Simulation summary

With r²SCAN, we obtain for the (11-20) surface of Cs5CuBi2 [R-3m] (16.1 Å film) a calculated smallest direct gap of 0.430 eV.
With GGA-PBEsol, we obtain for MoRh2Cu(100) surface [I4/mmm] (5.8 Å thick film) a density of states within about 0.2 eV of the Fermi level of 1.135 states/eV per atom.
Calculations on a nitrogen substitutional on oxygen (next to 1 Ru and 2 W) in RuWO5 [Amm2] (with 10% nitrogen and -0.75% equibiaxial strain parallel to (100) in the ordered crystal's frame) with GGA-PBEsol yield a density of states within about 0.4 eV of the Fermi level of 0.384 states/eV per atom.
With WC, we obtain for a neutral manganese antisite on the zinc site in ZnMnSiO5 [P-1] (32-atom supercell) (remark: not the ground state) a net spin moment of the cell of 17 μB and a largest spin moment on one atom of 4.467 μB.
Calculations on BaCaZn [P4/nmm] with r²SCAN yield a formation energy of -0.14 eV per atom.
With r²SCAN, we obtain for ErMn2Si2(100) surface [I4/mmm] (3.8 Å thick film) a calculated band gap of 0.00 eV.
With HSE, we obtain for Pb4Sn4Se3Te5 [Cm] a calculated widest gap near the Fermi level of 0.568 eV and a calculated gap between filled and empty levels of 0.568 eV.
With GGA-PBEsol, we obtain for a manganese substitutional on silicon in Si2CN4 [Aea2] (dopant: Mn, 12.5%) a calculated gap between filled and empty levels of 0.327 eV.
With DD-r2SCANH, we obtain for a zirconium substitutional on tin in K2NiF4-type barium orthostannate (on 1 of 5 sublattice sites) a calculated widest gap near the Fermi level of 5.901 eV and a calculated gap between filled and empty levels of 5.901 eV.
Calculations on ScAgCuIn(110) surface [F-43m] (6.9 Å thick film) with GGA-PBEsol yield a surface energy of 1.33 J/m².
With rVV10, we obtain for a barium substitutional on magnesium in MgVI4 [R-3m] (on 1 of 4 sublattice sites) a calculated widest gap near the Fermi level of 1.236 eV and a calculated gap between filled and empty levels of 1.236 eV.
With r²SCAN, we obtain for the (11-20) surface of CoPtNiSi3 [R3m] (3.7 Å film) a mean distance to the nearest neighbour of 2.231 Å and a shortest distance between two atoms of 2.168 Å.
With HSE12, we obtain for Hf3ZrO [Pm-3m] a density of states within about 0.4 eV of the Fermi level of 0.459 states/eV per atom, a shear modulus (Hill average) of 88.94 GPa, a Young's modulus (Hill average) of 220.6 GPa, an elastic constant C11 of 220.3 GPa, an elastic constant C12 of 102.2 GPa and an elastic constant C44 of 117.0 GPa.
Calculations on CsBiN(110) surface [C2/m] (9.2 Å thick film) with GGA-PBEsol (remark: doubtful) yield a density of states within about 0.2 eV of the Fermi level of 0.344 states/eV per atom.
With GGA-PBEsol, we obtain for MnP-type molybdenum monoarsenide a formation energy of -0.29 eV per atom.
Calculations on a neutral selenium vacancy defect in a sheet of InSbSeTe2 (35-atom supercell) with r²SCAN (remark: doubtful) yield an electron affinity of 4.65 eV.